| formula | space group | case | functional | result | observed |
|---|---|---|---|---|---|
| CaCl2-type CaBr2 | Pnnm | +1.2% biaxial strain in the (100) plane | MACE-MPA-0 (machine-learned potential) | lowest optical phonon at the zone centre (negative if imaginary) 17.75 cm⁻¹ | - |
| Ge5SnN8 | I-4 | - | PBE0@PBE | calculated band gap 3.43 eV | - |
| Li5NCl2 | R-3m | uniaxial strain ∥ [1-100]: -1.5% | DFT (PBEsol) | static dielectric constant 9.9 | - |
| ordered Ba0.5Sr0.5TiO3 | Cm | shear strain of +3.6% between the [100] and [010] directions | SCAN | calculated band gap 2.55 eV | Ba0.5Sr0.5TiO3 (alloy, Pm-3m): optical gap 3.2 eV (film, spin-coated at 8000 rpm on Si(100), annealed 850 C, reflectance Tauc plot) |